DFT results

crystal  symmetry  case  theory  calculated band gap [eV]
Ge3 Si1  C2/m  -  GW (G₀W₀@PBE)  0.8
Ba1 Hf1 O6 Sr1 Ti1  F-43m  -  r2SCAN  2.9
Zn2Cd2Se3Te  Pmm2  -  PBE+D3(BJ)  0.4
As2 In4 N1 P1  Cm  biaxially strained by +2% in the (001) plane, cell otherwise fixed  PBE  0.0